Formula  Functional  Remark  298 K enthalpy of reaction [kJ mol⁻¹]
gas-phase reaction cyclo[C(CH(CH3)2)CH2CH2CH(CH3)CH2CH] → cyclo[C(CH(CH3)2)CH2CH2CH(CH3)CHCH] + H  ωB97M(2)//PBE0-D3(BJ)  not checked against measurements  353.1